First-principles data

| compound | space group | functional | modulus of rigidity (G) [GPa] | modulus of elasticity [GPa] | lateral contraction ratio ν | density [g/cc] | K [GPa] | elastic anisotropy index Aᵁ |
|---|---|---|---|---|---|---|---|---|
| ScSi₂Ti | Amm2 | r²SCAN | 83.5 | 205 | 0.23 | 3.78 | 125 | 0.73 |
| Ag₅Mg₇Sr | Imm2 | r²SCAN | 21.8 | 57.6 | 0.32 | 4.83 | 54.5 | 1.3 |